Calculated properties

At the RPBE level, migration of the Br interstitial in cubic Ni (nickel) (Fm-3m) (ferromagnetic, highest transition state on the 3D diffusion path, Br with 4 Ni neighbors) shows a shortest Br-Ni distance of 2.09 Å, a distance of Br from the nearest ideal Ni site of 1.47 Å and a length of Br's hop of 1.17 Å.